First-principles data

Task: estimate the r²SCAN result for the hydrogen interstitial in ordered inverse spinel Zn2SnO4 (space group P4122, tetragonal).
Answer: distance from the H atom to its nearest neighbour, O (charge +1) 0.99 Å